r²SCAN+rVV10 run on hydroxylated α-cristobalite SiO2(101) (single silanols, 4.9 OH/nm²), band of the bend of OH bonded to Si (mixed with the Si-O stretch of OH bonded to Si; motion of the slab's own bonds; the lower in wavenumber of 2 such; one mode per cell) at the reacting site before the step O-MoCl4* + BEt3 → O-MoEtCl3* + BEt2Cl (earlier: MoCl5 binds at O-H and loses Cl as HCl), slab model with a cell area of 1.6 nm² (remark: not checked against measurements) finished: infrared intensity (per cell, field normal to the surface) = 1.2 km/mol